Calculated properties

| Formula | measured | Method | Remark | Result |
|---|---|---|---|---|
| monolayer GaSe on Sn(101) | - | r2SCAN+rVV10 with HSE06 band edges | this method failed a lab check: a barrier's change between two contacts, against spectra | electron Schottky barrier 0.76 eV; hole Schottky barrier 2.228 eV |
| AgCuS(010) covered by VN(100) | - | r2SCAN+rVV10 with HSE06 band edges | this method failed a lab check: a barrier's change between two metals on one substrate | electron Schottky barrier 0.28 eV; hole Schottky barrier 0.85 eV |
| RhAs on 6H-SiC(0001) | - | r2SCAN with HSE06 band edges | this method failed its lab check | electron Schottky barrier 1.04 eV; hole Schottky barrier 1.87 eV |
| TiN(001)/Sr-ended SrHfO3(101) interface | - | r2SCAN+rVV10 with HSE06 band edges | - | electron Schottky barrier 0.99 eV |
| MgGeO3(110) covered by hexagonal NbN(10-10) | - | r2SCAN+rVV10 with HSE06 band edges | this method failed a lab check: a barrier's change between two metals on one substrate | electron Schottky barrier 1.68 eV; hole Schottky barrier 2.90 eV |
| PdCu on 3C-SiC(001) | - | r2SCAN with HSE06 band edges | this method failed its lab check | electron Schottky barrier 0.85 eV; hole Schottky barrier 1.37 eV |
| ZnO(0001) with a Ni5Ga3 overlayer | - | r2SCAN with HSE06 band edges | this method failed its lab check | electron Schottky barrier 0.69 eV; hole Schottky barrier 1.81 eV |
| GaP(110) with a Tm overlayer | - | r2SCAN with HSE06 band edges | this method failed a lab check: a barrier's change between two contacts on one III–V crystal; this method failed a lab check: a barrier's change between two nitrides or other such compounds on Si or Ge; 4f levels left out | electron Schottky barrier 1.01 eV; hole Schottky barrier 1.22 eV |
| diamond(111) with a Ta2Si overlayer | - | r2SCAN with HSE06 band edges | this method failed its lab check | electron Schottky barrier 4.11 eV; hole Schottky barrier 1.19 eV |
| Ru(0001)/1L-ZrS2 junction | - | r2SCAN+rVV10 with HSE06 band edges | the sheet didn't stay whole; this method failed a lab check: a barrier's change between two contacts, against spectra | electron Schottky barrier 0.749 eV; hole Schottky barrier 1.237 eV |
| AlGaAs2(001) with an Y3Ge5 overlayer | - | r2SCAN with HSE06 band edges | this method failed a lab check: a barrier's change between two contacts on one III–V crystal; this method failed a lab check: a barrier's change between two nitrides or other such compounds on Si or Ge | electron Schottky barrier 0.54 eV; hole Schottky barrier 1.20 eV |
| cubic GaN(110) covered by Ir(110) | Ir on GaN: Schottky barrier for electrons 0.69 eV | r2SCAN+rVV10 with HSE06 band edges | this method failed a lab check: a barrier's change between two metals on one substrate | electron Schottky barrier 0.99 eV; hole Schottky barrier 2.01 eV |